Calculated properties

Formula & System & Functional & Remark & net areal density of Sc atoms added per cycle at 100 °C [atoms/nm²] & net areal density of Sc atoms added per cycle at 200 °C [atoms/nm²] & net areal density of Sc atoms added per cycle at 300 °C [atoms/nm²] & net areal density of Sc atoms added per cycle at 400 °C [atoms/nm²] \\
\hline
thermal ALD of ScSi on Sc/Si-terminated ScSi(010) (axes c < a < b) from Sc(Me-amd)Cp2, then SiH3CH3 & doses: 10 Pa for 2 s then 100 Pa for 10 s, with 5 s purges, Me-amd: N,N'-dimethylacetamidinate & a mean-field microkinetic model on optB88-vdW//rev-vdW-DF2 (worse than guessing on published processes) & this model missed its lab check; the model has no silicide that is richer in Si; the precursor already loosens a ligand as it lands; the model has no sink for the precursor's carbon, so any that stays limits growth; no growth of ScSi, with solid SiC favoured; that may be false, as this functional puts deposition too far uphill & 0.00 & 0.00 & 0.00 & 0.00 \\